Q: What does ωB97M-V/SMD//B3LYP-D4 give for Si nitride Si-N scission by HF (Si(NH2)3-NHSi(OH)3 cluster, aqueous phase) (microsolvated by 3 extra waters, 1 mol/L etchant, associative route) (remark: this method missed its lab check)?
A: The relative electronic energy of intermediate 3 (adduct, separated reactants as zero) is -88.4 kJ/mol, the E$_{el}$(TS4, Si–N cleavage) − E$_{el}$(separated reactants) is -84.3 kJ/mol and the product complex (PC) electronic energy relative to infinitely separated reactants is -163.8 kJ/mol.

Task: estimate the PBE0-D3(BJ) on r²SCAN+rVV10 geometries result for one H2 molecule in amorphous SiOₓ with x = 1.5 (modelled as Si44O66) (at one cell's bottleneck, in a ring of 10 Si and 9 O atoms, centred 2.51 Å from the nearest atom of the undisturbed glass, closest contact H to O 2.22 Å) (remark: not checked against measurements; the glass is a bond-switching model).
Answer: E$_{TS}$ − E$_{gas}$ for permeation (TS: highest point of the easiest path through the glass, gas: free-gas reference state) 0.00 eV and migration barrier from the lowest-energy site to the highest saddle point on the most favorable path through the glass 0.15 eV

Task: estimate the CCSD(T)//ωB97X-D3(BJ) result for the gas-phase reaction H2O + SiH(NH2)3 → H2 + Si(OH)(NH2)3 (second reactant: a molecular model of a hydride on nitride; surface modeled: silicon nitride) (remark: not checked against measurements).
Answer: ΔH‡ (298 K, singlet path, vs. separated reactants) 125.8 kJ/mol

Q: What does B2GP-PLYP-D3(BJ)//ωB97X-D3(BJ) give for the gas-phase dissociative ionization e⁻ + Ta(NtBu)(NH2) → Ta(NH2)⁺ + NtBu + 2 e⁻ (remark: not checked against measurements; spin-contaminated; a ground state's spin is unsure)?
A: The thermodynamic threshold (T = 0 K) is 13.04 eV.

Task: estimate the r²SCAN+rVV10 result for TiCl4 adsorbed on a full inhibitor layer of acetic acid (bound by AcOH + OH* → C2H3O2* + H2O; 3.4 per nm²), less one molecule per cell, on amorphous SiO$_{2}$ surface with an OH density of 4.1 nm⁻² (slab cell with a surface area of 1.45 nm²) (remark: not checked against measurements; one patch of a glass that a learned potential made; the slab has a lower form).
Answer: energy change on adsorption of the intact molecule (negative if bound) -0.86 eV

Task: estimate the DFT-r2SCAN result for Ir self-diffusion along the Σ7 (321)[-111] symmetric tilt grain boundary in fcc Ir (remark: this method missed its lab check).
Answer: iridium vacancy migration barrier in the [$\bar{1}$11] direction 0.64 eV, iridium vacancy migration barrier in the [1$\bar{4}$5] direction 1.27 eV, E$_{m}$(Ir_i) along [$\bar{1}$11], self-interstitial 1.32 eV and E$_{m}$(Ir_i) along [1$\bar{4}$5], self-interstitial 1.72 eV

Task: estimate the ωB97M-V//ωB97X-D3(BJ) result for dissociative electron ionisation of isolated SbO(OH)$_{2}$ (products: SbO(OH), OH⁺, 2 e⁻) (remark: not checked against measurements).
Answer: thermodynamic threshold (T = 0 K) 14.91 eV

Task: estimate the DFT-r2SCAN result for a C3≡Si• dangling bond near the SiO$_{2}$/4H-SiC(1$\bar{1}$00) interface (0.3 Å into the 4H-SiC from interface 2, total charge 0, reaction: Si• + H2 → Si-H + H) (remark: one path at one site in one model; the same calculation in HSE06 missed its lab check).
Answer: formation energy of the initial state from the neutral dangling bond and gas-phase H$_{2}$ 0.12 eV and E(separated products) − E(separated reactants) 0.87 eV

Task: estimate the LAK + defect scattering theory result for off-center C on the Rh site in orthorhombic Rh$_{2}$Si in Pnma, #62 (Rh 4c site with nearest-neighbor Si at 2.39 Å) (remark: not checked against measurements; a host atom left its site as it relaxed).
Answer: direction-averaged residual resistivity per atomic percent in the dilute limit 90.8 μΩ cm per at.%

Q: What does RPBE//rev-vdW-DF2 give for SiCl$_{4}$/Ru(0001) (remark: the same calculation in rev-vdW-DF2 missed its lab check)?
A: The adsorbate binding energy (negative = attractive) is 0.76 eV and the formation energy relative to HCl(g), SiH$_{4}$(g) and H$_{2}$(g) is -1.99 eV.

Q: What does optB88-vdW on rev-vdW-DF2 geometries give for an ordered monolayer of the carboxylic acid C13H26O2 (R-COOH → RCOO* + H*, R = dodecyl, H* on a surface anion) on bare anatase TiO2(101) (remark: this kind of calculation missed its lab check)?
A: The packing density with the lowest energy per molecule among 2.58, 3.45 and 5.17 is 3.45 molecules/nm².

Task: estimate the r²SCAN-D4/SMD//B3LYP-D4 result for the aqueous cleavage of the Al-N bond of Al(OH)2(H2O)-NHAl(OH)2(H2O) (a cluster model of AlN) by acetic acid (3 further explicit waters, etchant at 1 mol/L, a path on which the metal first binds the new group) (remark: this method missed its lab check; the change with temperature is unreliable; the metal has fewer neighbors than in many solids, so may react far more easily than its film; the metal may hold too few waters; ωB97M-V's barriers on metals are below measured ones; forms with a further bridge, which can be much lower, were left out).
Answer: log10 of the per-bond transition state theory rate in s⁻¹ at 80 °C in 1 M etchant 5.7

Task: estimate the DD-r²SCAN result for a Zr dopant on an Al site (ZrAl) in wurtzite AlN in P6$_{3}$mc, #186 (net magnetization 1 μB (q = 0), 2 μB (q = -1)) (remark: such values missed their lab check).
Answer: emission linewidth at 0 K for hole capture by the -1 charge state 0.51 eV

Q: What does LAK ΔSCF on r²SCAN geometries give for an O atom (neighbours In at 2.13 Å (which has 5 O), In at 2.17 Å (6 O), In at 2.19 Å (5 O), In at 2.19 Å (6 O); 2.37 Å from the defect) at an O vacancy holding one H (charge +1; as H on metal; the missing O was bonded to 4 In; nearest metals In at 2.0 Å, In at 2.3 Å, In at 2.6 Å, In at 2.6 Å and In at 3.5 Å) in a-InGaZnO (In:Ga:Zn = 4:1:1) (remark: not checked against measurements; a learned potential made the glass; without the cell's charged background, about 0.2 eV higher per unit of positive charge)?
A: The O 1s BE shift vs. mean O BE of the defect-free film is 0.31 eV.

Q: What does rev-vdW-DF2//r²SCAN+rVV10 give for the reaction Zr* + TiCl4(g) → [1 Ti in Zr's place]* + ZrCl4(g) at a top Zr atom (originally bonded to 6 O) on bare monoclinic ZrO2(-111) (1.33 nm² cell) (remark: not checked against measurements)?
A: The ΔE of the conversion reaction is 0.68 eV.

Task: estimate the optB88-vdW//rev-vdW-DF2 result for the surface dissociation step HCN* + * → CH* + N* on Al/Ni-terminated NiAl(110) (remark: the same calculation in rev-vdW-DF2 missed its lab check).
Answer: energy barrier for the surface reaction from the adsorbed initial state 1.26 eV and apparent activation energy relative to the gas-phase reactant 0.10 eV

Q: What does r²SCAN+rVV10 give for pseudomorphic Pd/Ta(110) (overlayer coverage Θ = 1 monolayer)?
A: The E$_{vac}$ − E$_{F}$ is 4.15 eV, the min. distance, first deposited layer to substrate tantalum atoms is 2.65 Å, the mean Bader charge per first-layer atom is -0.51 e, the magnitude of the Hirshfeld spin population N↑ − N↓ per atom in the top layer is 0.00 μ_B and the surface-layer d-band centre with respect to the Fermi level is -2.50 eV.

Task: estimate the ωB97M-V//ωB97X-D3(BJ) result for gaseous SeCl3 (name: selenium trichloride) (remark: not checked against measurements).
Answer: vertical ionization energy 9.53 eV, adiabatic ionization energy (AIE) 8.02 eV, vertical electron affinity (VEA) 3.03 eV and vertical detachment energy (VDE) of the anion 4.35 eV

Task: estimate the harmonic transition-state theory on rev-vdW-DF2 result for the reaction Pt(acac)2* + H* → Pt(acac)* + Hacac* on Si-terminated PtSi(011) (axes b < a < c) (Hacac: acetylacetone (enol), acac: acetylacetonate) (remark: this method missed its lab check on barriers; a much lower path may exist; DFT didn't follow the whole path).
Answer: log₁₀(k$_{1}$/s⁻¹), forward step, per site with θ = 1 for each adsorbed reactant, T = 200 °C -1.0, log₁₀(k$_{1}$/s⁻¹), forward step, per site with θ = 1 for each adsorbed reactant, T = 300 °C 1.2, log₁₀(k$_{1}$/s⁻¹), forward step, per site with θ = 1 for each adsorbed reactant, T = 400 °C 2.7 and log10(k$_{rev}$/s⁻¹) at 300 °C, per site at unit coverages -19.7

Task: estimate the r²SCAN-D4/SMD//B3LYP-D4 with 12 explicit outer waters result for the aqueous half-reaction [CeCl(H2O)7]³⁺ + e⁻ ⇌ [CeCl(H2O)7]²⁺ (remark: the method's mean absolute error on like measurements is 0.30 V; Ce's f orbital was held fixed, which can move it by several kJ/mol).
Answer: standard-state reduction potential referenced to SHE 0.97 V

Q: What does RPBE//rev-vdW-DF2 give for bond scission in C$_{2}$H$_{5}$* forming C$_{2}$H$_{4}$* + H* on Al-terminated θ-CuAl$_{2}$(001) after preadsorption of 10.9 O atoms nm⁻² (lateral cell area: 1.46 nm²) (remark: not checked against measurements; the surface itself rearranges; an adsorbed state may be short-lived; the layer rearranges into a higher form than its reference, and a lower one may exist; the layer has a lower arrangement that the search missed; may include a further rebuilding of the surface)?
A: The energy change of the surface reaction, each species adsorbed on its own is 1.44 eV.

Q: What does rev-vdW-DF2 give for Cl in place of one Co atom 3.8 Å below the Co/Si-terminated CoSi2(110) surface (remark: this method missed its lab check on pure metals)?
A: The substitution energy with Cl referenced to HCl(g) − ½ H$_{2}$(g) and Co to ferromagnetic bulk Co is 3.70 eV.

Task: estimate the r²SCAN on r²SCAN+rVV10 geometries result for a Hf atom (in C9H24HfN3; bonded to 3 N, and to 2 O of the surface) of the adsorbed product of the step Hf(NEtMe)4 → Hf(NEtMe)3* + NEtMe* on bare wurtzite ZnO(10$\bar{1}$0) surface (θ = 0.75 nm⁻²) (remark: the product may have lower forms).
Answer: ground-state QTAIM charge of Hf 2.44 e, atoms-in-molecules (AIM) charge on Hf with the core vacancy present and its charge counted 2.46 e and screening electrons gained by the adsorbate with the core hole (Bader count, which overstates charge transfer) 0.42

Task: estimate the DFT-HSE06 result for wurtzite AlN with 8.33% Y on the cation sublattice, the Y atoms filling neighboring basal planes in turn (Al$_{44}$Y$_{4}$N$_{48}$ supercell, zero stress) (remark: this method missed its lab check).
Answer: calculated band gap E$_{g}$ (counting any defect levels) 4.61 eV

Q: What does DFT-r2SCAN give for a Ru dopant on a Si site (RuSi) in orthorhombic TiSi$_{2}$ in Fddd, #70 (remark: not checked against measurements)?
A: The E$_{sol}$(Ru), μ_Ru = E$_{bulk}$(Ru), μ_Si = E$_{bulk}$(Si) is 1.25 eV.

Q: What does binary-encounter-Bethe (BEB) theory on Hartree-Fock orbitals with an ωB97M-V threshold give for gaseous SnF3Cl (name: chlorotrifluorotin) (remark: not checked against measurements)?
A: The position of the maximum in the electron ionisation cross-section is 97 eV.

Q: What does DFT-r2SCAN give for an O vacancy capturing one H in amorphous In-Ga-O (In:Ga = 1:5) (charge state +1, H bonded to two Ga atoms (1.59 and 1.96 Å), closest O 2.20 Å away from H) (remark: a learned potential made the glass; this method's wavenumbers just missed their lab check)?
A: The highest harmonic wavenumber of H is 1866 cm⁻¹ and the Bader net charge on hydrogen is -0.47 e.

Q: What does PBEsol ΔSCF on r²SCAN+rVV10 geometries give for a C atom (bonded to 3 H and C; one of 3 alike) of intact adsorbed GaEt3 on TiN(111), with a full layer of O in the places of the next N, and H on one O in three (coverage 1.08 per nm²) (remark: not checked against measurements; an idealized termination; the hole is probably overscreened in this small cell)?
A: The ΔE$_{B}$(C 1s) relative to C bonded to 3 H and C in GaEt3(g), after adding the adsorbate-free surface's work function Φ is -1.82 eV.

Q: What does binary-encounter-Bethe (BEB) theory on Hartree-Fock orbitals with an ωB97M-V threshold give for gaseous NiBr2 (name: nickel dibromide) (remark: not checked against measurements; Hartree-Fock's electronic state may differ from DFT's)?
A: The total electron ionization cross section at 12 eV is 0.278 Å², the total electron ionization cross section at 15 eV is 2.10 Å², the total electron ionization cross section at 20 eV is 4.76 Å², the total electron ionization cross section at 30 eV is 7.90 Å², the total electron ionization cross section at 50 eV is 10.2 Å² and the total electron ionization cross section at 70 eV is 10.4 Å².

Q: What does LAK on r²SCAN geometries give for a Zn atom (bonded to 4 O; 3.83 Å from the defect) at an O vacancy holding one H (charge +1; as H on metal; the missing O was bonded to 1 Ga and 3 Zn; nearest metals Zn at 1.7 Å, Zn at 1.9 Å, Zn at 2.2 Å, Ga at 2.9 Å and Zn at 2.9 Å) in a-InGaZnO (In:Ga:Zn = 1:3:6) (remark: such values missed their lab check; a learned potential made the glass)?
A: The C_Q(⁶⁷Zn) is 36.2 MHz.

Q: What does detailed balance with unit sticking on optB88-vdW//rev-vdW-DF2 give for adsorbed SiH$_{3}$N(CH$_{3}$)$_{2}$ on Ni/Si-terminated NiSi(111) (remark: the same calculation in rev-vdW-DF2 missed its lab check on binding energies; some starts fell apart, so it may be short-lived)?
A: The base-10 logarithm of the desorption rate constant in s⁻¹ at 200 °C is 6.0, the base-10 logarithm of the desorption rate constant in s⁻¹ at 300 °C is 8.0 and the base-10 logarithm of the desorption rate constant in s⁻¹ at 400 °C is 9.5.

Q: What does scalar-relativistic Hartree-Fock give for the mercury–lead neutral-atom pair in isolation (state: lowest found, energy reference: free atoms) (remark: not checked against measurements; lacks spin-orbit coupling, which matters here)?
A: The interatomic potential at 1.2 Å is 181.4 eV, the interatomic potential at 1.3 Å is 119.8 eV, the interatomic potential at 1.4 Å is 78.98 eV, the interatomic potential at 1.5 Å is 52.08 eV, the interatomic potential at 1.6 Å is 34.47 eV and the interatomic potential at 1.8 Å is 15.22 eV.